First-principles data

Formula & Space group & System & Functional & Remark & Result \\
\hline
Al6 Fe5 & #12 & $\mathrm{Ru_{Fe}}$ defect (8-fold site), 1 of 15 replaced & r2SCAN & doubtful: it relaxed to a cell whose proportions differ from the given one's by over 8% & DOS within ~0.4 eV of E$_{F}$ 0.478 states/eV per atom; DOS spin polarization near E$_{F}$ -35.84 %; total magnetic moment per cell 26.99 μB; largest atomic spin magnetic moment 2.445 μB \\
Ge1 Si3 Sn4 & #160 & $\mathrm{V_{Si}}$[0] defect (next to 3 Si and 1 Sn), 32-atom supercell & PBEsol & doubtful: the average over energy may be far from the value at the Fermi level itself, and can even change the other way & DOS within ~0.4 eV of E$_{F}$ 0.268 states/eV per atom \\
1T-silicon ditelluride & #164 & $\mathrm{Re_{Si}}$ defect, 25% Re substitution & OFR2 & - & DOS within ~0.4 eV of E$_{F}$ 0.656 states/eV per atom \\
C6 Nb1 Ta3 V2 & #156 & $\mathrm{W_{V}}$ defect (site 2 of 2), 1 of 8 replaced & HSEsol & doubtful: the cells may differ in a second way, such as a distortion that only some of them made, so their differences needn't come from the stated change & DOS within ~0.4 eV of E$_{F}$ 0.265 states/eV per atom \\
Y2TeSe & P63/mmc & - & r2SCAN+D3(BJ)-ATM+SOC & - & DOS within ~0.4 eV of E$_{F}$ 0.358 states/eV per atom \\
C5 Mo1 Si2 Ta2 & #156 & $\mathrm{V_{Si}}$[0] defect (site 2 of 2), 40-atom supercell & HISS & - & DOS within ~0.4 eV of E$_{F}$ 0.334 states/eV per atom \\
Co2 Pt1 V1 & #123 & $\mathrm{v_{V}}$[0] defect, 32-atom supercell & r2SCAN+rVV10 & doubtful & DOS within ~0.4 eV of E$_{F}$ 0.686 states/eV per atom; DOS spin polarization near E$_{F}$ -78.21 %; total magnetic moment per cell 12 μB; largest atomic spin magnetic moment 1.611 μB \\
Al2 C3 Nb2 Ti3 & #160 & - & LDA & - & DOS within ~0.4 eV of E$_{F}$ 0.357 states/eV per atom \\
gamma-pentaniobium trisilicide & - & $\mathrm{Bi_{Si}}$ defect, 1 of 12 replaced & r2SCAN+SOC & doubtful: the average over energy may be far from the value at the Fermi level itself, and can even change the other way & DOS within ~0.4 eV of E$_{F}$ 0.552 states/eV per atom \\
Sc3RuPt2 & P4/mmm & - & HSE06 & - & DOS within ~0.4 eV of E$_{F}$ 0.306 states/eV per atom \\
A15 V$_{3}$Sn & - & - & r2SCAN+D3(BJ)-ATM & - & DOS within ~0.4 eV of E$_{F}$ 1.266 states/eV per atom \\
Co3 Sn7 & #229 & $\mathrm{V_{Sn}}$[0] defect (4-fold site), 40-atom supercell & AM05 & - & DOS within ~0.4 eV of E$_{F}$ 0.480 states/eV per atom \\
Mg3TiTa3N8 & R-3m & - & r2SCAN+SOC & - & DOS within ~0.4 eV of E$_{F}$ 0.169 states/eV per atom \\
Ti3Cu & Pm-3n & neutral Ti vacancy, 32-atom cell & HISS & - & DOS within ~0.4 eV of E$_{F}$ 0.720 states/eV per atom \\
Al16 Co7 Ti6 & #225 & $\mathrm{Zn_{Co}}$ defect (site 1 of 2), 1 of 7 replaced & HSE06 & - & DOS within ~0.4 eV of E$_{F}$ 0.275 states/eV per atom \\
Mo1 Nb1 S8 Sn2 & #25 & $\mathrm{V_{S}}$[0] defect (next to 1 Nb and 2 Sn), 24-atom supercell & MS0 & - & DOS within ~0.4 eV of E$_{F}$ 0.231 states/eV per atom \\
As4 Cd2 Si1 Sn1 & #121 & - & mBEEF & - & DOS within ~0.4 eV of E$_{F}$ 0.113 states/eV per atom \\
Au2 Ti1 & #139 & $\mathrm{Zr_{Au}}$ defect, 1 of 18 replaced & r2SCAN & - & DOS within ~0.4 eV of E$_{F}$ 0.582 states/eV per atom; DOS spin polarization near E$_{F}$ 21.13 %; total magnetic moment per cell 7.962 μB; largest atomic spin magnetic moment 0.980 μB \\
N1 Si3 Zr5 & #162 & - & HSE06 & - & DOS within ~0.4 eV of E$_{F}$ 0.328 states/eV per atom \\
Mn2Al5Ga & Cmmm & - & BLYP & - & DOS within ~0.4 eV of E$_{F}$ 0.407 states/eV per atom; DOS spin polarization near E$_{F}$ 13.46 %; largest atomic spin magnetic moment 1.870 μB \\
C5 Si1 Ta4 Zr2 & #6 & $\mathrm{Mn_{Ta}}$ defect (6-fold site), 1 of 8 replaced & HSE06 & - & DOS within ~0.4 eV of E$_{F}$ 0.242 states/eV per atom; DOS spin polarization near E$_{F}$ -0.60 %; total magnetic moment per cell 4.013 μB; largest atomic spin magnetic moment 4.079 μB \\
B2 PdCu & Pm-3m & Hf substituting for Cu, 12.5% Hf & r2SCAN & - & DOS within ~0.4 eV of E$_{F}$ 0.270 states/eV per atom \\
titanium disulphide (TiS$_{2}$) & #136 & - & MS-PBEl & - & DOS within ~0.4 eV of E$_{F}$ 0.142 states/eV per atom \\
Zr3Co2Cu3 & P31m & neutral Zr vacancy, 24-atom cell & HSE06 & - & DOS within ~0.4 eV of E$_{F}$ 0.557 states/eV per atom \\